Computed values

| Crystal | Symmetry | System | Theory | Remark | Result |
|---|---|---|---|---|---|
| Ta(CH3)* → Ta(CH2)* + H* on the Al-terminated Al3Ta(110) surface | - | - | harmonic transition-state theory on optB88-vdW//rev-vdW-DF2 | the same calculation in rev-vdW-DF2 missed its lab check on barriers; the barrier may be too low, as DFT didn't follow the whole path | decadic logarithm of the forward rate coefficient in s⁻¹ at 200 °C 5.7; decadic logarithm of the forward rate coefficient in s⁻¹ at 300 °C 6.8; decadic logarithm of the forward rate coefficient in s⁻¹ at 400 °C 7.6; lg(k_rev/s⁻¹) at 300 °C, site-normalised, unit coverages 9.4 |
| dissociative (e,2e) ionization of gas-phase NiCl2(C2H4) to C2H4⁺ and neutral NiCl2 | - | - | ωB97M-V//ωB97X-D3(BJ) | not checked against measurements | thermodynamic energy threshold E_thr at 0 K 10.83 eV |
| a-SiO2 with OH:Si = 1:6 (Si36O75H6 cell) | - | reaction Si-O + H2 → Si-H + H-O of one molecule with one Si-O bond, product of attack on a representative 1.61 Å Si–O bond, attacked Si initially coordinated by 4 O, leaving O by 2 Si at 134° to that bond | r2SCAN+rVV10 | the glass is a bond-switching model | Bader charge on the attacked Si atom 3.13 e; Bader charge of the leaving oxygen -1.48 e; QTAIM charge of the molecule's attacking H atom -0.66 e; partial charge (Bader) on the transferred H 0.66 e |
| isolated neutral I–Os atom pair | - | in the lowest electronic state located | scalar-relativistic r2SCAN | - | HOMO energy at 0.9 Å -4.52 eV; HOMO energy at 1 Å -4.77 eV; HOMO energy at 1.1 Å -4.68 eV; HOMO energy at 1.2 Å -4.43 eV; HOMO energy at 1.3 Å -5.01 eV; HOMO energy at 1.4 Å -4.43 eV |
| amorphous phase of In-Ga-Zn-O with 1:2:1 cation stoichiometry | - | In atom (neighbours O at 2.18, 2.19, 2.19, 2.22, 2.23 and 2.23 Å; nearest metal Ga at 3.12 Å; 3.92 Å from the defect) at an O vacancy holding one H (charge 0; as H on metal; the missing O was bonded to 1 In and 2 Ga; nearest metals In at 1.5 Å, Ga at 1.8 Å, Zn at 2.3 Å, Ga at 2.8 Å and Zn at 3.7 Å) | DFT-r2SCAN | a learned potential made the glass; this form is never the stable one in HSE06 | s-orbital spin population in the atom's PAW sphere -0.001 electrons; p contribution to the atom's net spin in its projector augmented-wave (PAW) sphere -0.001 electrons; d-projected spin population within the atomic PAW sphere 0.000 electrons |
| a-SiO2 on a-InGaZnO4 | - | O atom (bonded to 1 Si at 1.67 Å, 1 Ga at 2.04 Å and 1 In at 2.19 Å; 0.8 Å into the amorphous InGaZnO4 from the interface) in a stack | r2SCAN ΔSCF on HSE06 geometries | atoms' shifts narrowly missed their lab check; one small model of the interface | O 1s chemical shift from the average binding energy in the bulk-like region of the amorphous InGaZnO4 0.61 eV |
| gaseous MoO(CH3N(CH3)NH)Cl3 | - | - | ωB97X-D3(BJ) | - | μ_tot 8.86 D |
| P21/c ZrO2 with 12.5% of the cations replaced by Sc and 12.5% by Ta | - | σ = 0, single SQS configuration, Zr24Sc4Ta4O64 | HSE06 on r2SCAN+rVV10 geometries | not checked against measurements | highest occupied energy level vs. that of the polar Pca2_1 polymorph, aligned on the anions -0.01 eV; conduction-band offset relative to the polar Pca21 phase (anion-aligned) -0.24 eV |
| Σ3(22-1)/(001)[1-10] asymmetric tilt boundary of body-centered cubic tungsten | - | - | DFT-PBEsol | not checked against measurements | work of separation, W_sep 6.57 J m-2 |
| gaseous Si(iPr)Cl2 | - | name: dichloro(isopropyl)silicon | PBE0-D3(BJ)//ωB97X-D3(BJ) | this method's mean absolute error is over its lab check's limit | adiabatic electron affinity (AEA) 2.09 eV |
| hexagonal wurtzite GaN | - | (0001)-oriented film, +3% biaxial strain | DFT-PBEsol | not checked against measurements | basal-plane static dielectric constant at fixed strain 11.23; κ33 (static, fixed strain) 11.63 |
| TiO2:Al,Mo (rutile, 2 Al_Ti + 1 Mo_Ti in 8 f.u.) | - | energetically preferred among the configurations studied, free of stress, space group No. 44 (Imm2), a ≤ b (ideal rutile host axes) | PBEsol on r2SCAN+rVV10 geometries | this method missed its lab check | ε∞ along a 6.04; high-frequency relative permittivity ε∞ in the b direction 6.04; optical dielectric constant along the c axis 6.88 |
| gaseous SnH2(OMe2) | - | name: (dimethyl ether)dihydridotin | binary-encounter-Bethe (BEB) theory on Hartree-Fock orbitals with an ωB97M-V threshold | not checked against measurements | total electron-impact ionization cross section Q_ion(50 eV) 12.1 Å²; total electron-impact ionization cross section Q_ion(70 eV) 12.4 Å²; total electron-impact ionization cross section Q_ion(100 eV) 11.7 Å²; total electron-impact ionization cross section Q_ion(200 eV) 8.99 Å²; total electron-impact ionization cross section Q_ion(500 eV) 5.17 Å²; total electron-impact ionization cross section Q_ion(1000 eV) 3.11 Å² |
| N1 V2 | P-31m, trigonal | V_N–H complex, energetically preferred N site, H adjacent to 6 V, includes forming the vacancy, H2 gas as the hydrogen source, removed atom going to pure nitrogen | RPBE on rescaled r2SCAN geometries | not checked against measurements | solution energy E_sol excluding zero-point energy 2.37 eV; impurity solution energy after r2SCAN zero-point correction 2.42 eV |
| O vacancy capturing one H in amorphous Ga-Zn-O (Ga:Zn = 2:1) | - | charge state 0, H bonded to two Ga atoms (1.71 and 1.72 Å), closest O 2.50 Å away from H | DFT-r2SCAN | a learned potential made the glass | Bader charge on H -0.45 e |
| adsorbed cyclo[C(CH(CH2)(CH3))CHCHC(CH3)CHCH] on the Ru(10-15) surface | - | - | optB88-vdW//rev-vdW-DF2 | the same calculation in rev-vdW-DF2 missed its lab check | E_f (vs. CH4(g), H2(g)) 6.02 eV |
| gas-phase reaction Ti(C5Me5)(OH)3 → Ti(C5Me5)(OH)2 + OH | - | - | r2SCAN-D4//PBE0-D3(BJ) | not checked against measurements | ΔH_diss(298 K) of the bond 425.1 kJ/mol |
| 4H-SiC | P6_3mc, hexagonal | Co incorporated on the Si sublattice, 4H polytype, charge 0, spin 1/2, on the hexagonal site of Si, about Cs symmetry, nucleus: C with 4 Si at 1.87 to 1.89 Å, 4.76 Å from the atom with the most spin | r2SCAN on HSE06 geometries | may be spin-contaminated; in a test radical the isotropic part was over 25% off the all-electron value | isotropic HFCC for ¹³C 7.37 MHz; ¹³C anisotropic hyperfine parameter b (A∥ = a + 2b) 1.09 MHz |
| electron-impact dissociative attachment of HfCl4(PH3) gas forming HfCl3(PH3) and Cl⁻ | - | - | r2SCAN-D4//ωB97X-D3(BJ) | not checked against measurements | thermodynamic energy threshold E_thr at 0 K 1.49 eV |
| thermal ALD of TaSi2 on Si-terminated TaSi2(10-12) from Ta(N(CH3)2)5, then SiH4, then H2 | - | doses: 10 Pa for 2 s then 100 Pa for 10 s then 100 Pa for 10 s, with 5 s purges | a mean-field microkinetic model on optB88-vdW//rev-vdW-DF2 (worse than guessing on published processes) | this model missed its lab check; the model has no sink for the precursor's carbon, so any that stays limits growth; saturation is unsure, as dense layers rebuild the surface; no growth of TaSi2, with solid SiC favoured; that may be false, as this functional puts deposition too far uphill; not yet steady | net Si loading per cycle at T = 400 °C 0.0069 atoms/nm²; net Ta loading per cycle at T = 400 °C 0.00 atoms/nm² |
| thermal atomic layer deposition of Mo on Mo(110) using Mo(CH2CHCHCH2)3, HI and H2, pulsed in that order | - | doses: 10 Pa for 2 s then 100 Pa for 10 s then 100 Pa for 10 s, with 5 s purges | a mean-field microkinetic model on optB88-vdW//rev-vdW-DF2 (worse than guessing on published processes) | this model missed its lab check; the precursor already loosens a ligand as it lands; the model has no sink for the precursor's carbon, so any that stays limits growth; no growth of Mo, with solid C favoured; that may be false, as this functional puts deposition too far uphill | net Mo loading per cycle at T = 200 °C 0.00 atoms/nm²; net Mo loading per cycle at T = 300 °C 0.0052 atoms/nm²; net Mo loading per cycle at T = 400 °C 0.014 atoms/nm² |
| surface dissociation step CH3N(CH2)CH3* + * → CH3N(CH)CH3* + H* on Al/Ni-terminated NiAl(110) | - | - | r2SCAN+rVV10//rev-vdW-DF2 | the same calculation in rev-vdW-DF2 missed its lab check | transition-state energy relative to the adsorbed reactant 0.66 eV |
| gaseous GeF3Br | - | name: bromotrifluorogermane | binary-encounter-Bethe (BEB) theory on Hartree-Fock orbitals with an ωB97M-V threshold | not checked against measurements | total electron-impact ionization cross section Q_ion(15 eV) 0.576 Å²; total electron-impact ionization cross section Q_ion(20 eV) 1.86 Å²; total electron-impact ionization cross section Q_ion(30 eV) 4.57 Å²; total electron-impact ionization cross section Q_ion(50 eV) 7.21 Å²; total electron-impact ionization cross section Q_ion(70 eV) 8.11 Å²; total electron-impact ionization cross section Q_ion(100 eV) 8.32 Å² |
| gas-phase reaction Mn(CO)4 → Mn(CO)3 + CO | - | - | ωB97M(2)//PBE0-D3(BJ) | this method missed its lab check; the functionals disagree widely; far from the other functionals; a ground state's spin is unsure | ΔH_diss(298 K) of the bond 203.1 kJ/mol |
| a shorted capacitor of polar (Pca21) Hf0.5Zr0.5O2 (001) between N-ended VN(111) electrodes | - | 8 cation planes thick, ordered alloy, rock-salt VN strained to fit the film, abrupt single-domain model, polarization counted from cubic fluorite | PBEsol on r2SCAN+rVV10 geometries | not checked against measurements; an electrode reconstructed; sensitive to spin | electric field across the film thickness (negative when opposing the polarisation) 5.5 MV/cm |
| SiHI on the Si-terminated (021) facet of TiSi2 in the C49 structure (axis convention a < c < b) | - | - | RPBE//rev-vdW-DF2 | the same calculation in rev-vdW-DF2 missed its lab check | ΔEf (vs. SiH4(g), HI(g), H2(g)) -0.96 eV |
| amorphous InGaZnO4 of low density (4.75 g/cm³) | - | O atom (bonded to 2 In and 1 Ga at 1.85 to 2.14 Å), defect-free, quenched sample 1 | LAK on r2SCAN geometries | such values missed their lab check; a learned potential made the glass | ¹⁷O QCC (C_Q) -4.38 MHz |
| Ti on W's site in amorphous W36Si14N50 | - | mean over sites | PBEsol on r2SCAN geometries | not checked against measurements; a learned potential made the glass; some hops don't start from their lowest state; sites were chosen for an easy hop of the host's atom | attractive interaction energy with a neighbouring W vacancy (negative if repulsive) 0.02 eV; barrier to jump into a neighbouring W vacancy 0.89 eV; ΔQ relative to W self-diffusion (ΔEm − Eb, vacancy mechanism, Eb > 0 for attraction) -0.48 eV |
| amorphous Ga2O3 | - | H atom (neighbours Ga at 1.75 Å (which has 4 O); nearest O at 2.03 and 2.21 Å) at interstitial H (charge 0; as H on metal; nearest metals Ga at 1.8 Å, Ga at 2.2 Å, Ga at 2.6 Å, Ga at 2.8 Å and Ga at 3.4 Å) | DFT-r2SCAN | a learned potential made the glass; this form is never the stable one in HSE06 | isotropic part of the ¹H hyperfine tensor 943 MHz; principal value of A(¹H) with the smallest magnitude 935 MHz; ¹H A-tensor principal value (middle by absolute value) 943 MHz; largest-magnitude principal value of the ¹H hyperfine tensor 951 MHz |
| adsorbed ScI2 on Al/Sc-terminated Al3Sc(111) | - | - | RPBE//rev-vdW-DF2 | the same calculation in rev-vdW-DF2 missed its lab check | formation energy relative to Sc(s), HI(g) and H2(g) -4.27 eV |
| amorphous Si2N2O surface with 1.7 NH2/nm², 3.4 OH/nm² and 3.4 NH/nm² | - | etch step (*NH)2(*O)SiF + HF(g) + H2O(g) → (*NH)2SiF2 + *OH + H2O(g) (HF breaking the Si-O back bond, with H2O as the proton's relay), Si center with initial d(Si–F) = 1.59 Å, d(Si–O) = 1.64 Å and d(Si–N) = 1.69, 1.71 Å, breaking the 1.64 Å bond, cell area 1.18 nm² | RPBE//r2SCAN+rVV10 | not checked against measurements; one patch of a glass that a learned potential made; one site of one small amorphous model; the surface is metastable, as it has a lower form | total adsorption energy of the two co-adsorbed reactants (negative for exothermic adsorption) -0.41 eV |
| 2×1-reconstructed Si0.5Ge0.5(100) surface, one H per dimer atom | - | etch step F2(g) → F (on a further Si) + F (on the site's own Si and its neighbour Ge), with the surface's Si-Ge (the named bond) parted (the first reaction of F2 near the Si-Ge dimer bond of (*Ge)(*GeH)(*Si)SiH), bonded neighbors of one Si in the initial state: H (1.49 Å), Si (2.36 Å), Ge (2.40 Å), Ge (2.45 Å), lateral cell area 1.22 nm² | r2SCAN+rVV10 | this method missed its lab check on barriers; another bond may react more easily; no saddle was found; one random arrangement of the alloy | activation energy from the initial state 0.00 eV |